{"formula": "Si(100)-(2×1) slab fully F-capped at the dimers, one F per dimer atom", "case": "etch step (*Si)2(*SiF)Si• + CH3F(g) → (*Si)2(*SiF)SiF + CH3(g) (the dangling bond taking F from CH3F), 1.18 nm² slab cell", "xc": "HSE06-D3(BJ)//r²SCAN+rVV10 with a CCSD(T) cluster correction", "remark": "not checked against measurements", "initial-state adsorption energy E_ads (negative values indicate binding) [eV]": -0.38, "overall reaction energy, separated reactants to separated products [eV]": -0.88, "reaction energy from the separated reactants to the adsorbed products, before desorption [eV]": -1.02, "E_des of the gaseous product [eV]": 0.14}
{"formula": "hydroxylated (101) surface of α-cristobalite SiO2, 4.9 OH nm⁻², all single silanols", "case": "reaction O-SiMe3* + NH2 → O-SiMe2(CH2)* + NH3 (hydrogen abstraction by a radical; following O-H* + SiMe3(NMe2) → O-SiMe3* + HNMe2; the grafted Si is bonded to one O of the surface), in-plane supercell area 1.63 nm²", "xc": "rev-vdW-DF2//r²SCAN+rVV10", "remark": "not checked against measurements", "binding energy before reaction (negative if bound) [eV]": -0.47, "reaction energy ΔE, separated reactants → separated products [eV]": -0.40, "reaction energy from separated reactants to adsorbed products, before desorption [eV]": -0.55, "product desorption energy [eV]": 0.15}